First-principles data

## BaGa₂I₆ (R3, rhombohedral), wavelength: 400, thickness: 2000, diameter: 80, bias: 5, gap: HSE06, bands: semilocal
a photodiode's simulation (drift-diffusion, with HSE06's gap and AMSET on r²SCAN's bands) results
quantum efficiency η at λ = 400 nm: 0.00 %
bandwidth × quantum efficiency: 0.00 GHz